DFT results

| formula | case | method | remark | result |
|---|---|---|---|---|
| hydroxylated w-ZnO(0001) with a bridging OH coverage of 5.6 nm⁻² | surface O atom (bonded to H and Zn, and to Si of the adsorbate; donating an H bond to O; 0.5 Å above the adsorbate-free surface's top heavy atom) beside reacted SiH2I2 (split into SiH2 (on O) and 2 × I (on Zn)), at a coverage of 0.92/nm² | r2SCAN ΔSCF on r2SCAN+rVV10 geometries | its lab check passed, but had no case like this; the slab has an unscreened polarization field; other products may be lower | final-state contribution to the O 1s core-level shift relative to the substrate peak 1.33 eV |
| Al2O3 on Si(001) | O atom (bonded to 3 Al at 1.82 to 2.15 Å; 4.8 Å from the defect's centre; 6.5 Å into the amorphous Al2O3 from the interface) at an O vacancy (charge 0; 3.8 Å into the amorphous Al2O3 from the interface) in a stack | PBEsol ΔSCF on HSE06 geometries | atoms' shifts narrowly missed their lab check; one small model of the interface; includes a wider rearrangement of the stack | screening part of the defect-induced O 1s core-level shift (same atom, with vs. without the defect) -0.21 eV |
| SiO₂/Si(111) interface | O atom (bonded to 2 Si at 1.63 to 1.64 Å with an angle of 150°; 0.0 Å from the defect's centre; 4.2 Å into the amorphous SiO2 from the interface) at an O dangling bond (backed by one Si) (charge +1; 4.2 Å into the amorphous SiO2 from the interface) in a stack | PBEsol ΔSCF on HSE06 geometries | atoms' shifts narrowly missed their lab check; one small model of the interface; atoms move off their sites; the defect has rebonded away from its first site; a final state kept from drawing electrons into an empty level | total minus initial-state O 1s BE shift, both measured from the mean line inside the amorphous SiO₂ with the defect absent -0.32 eV |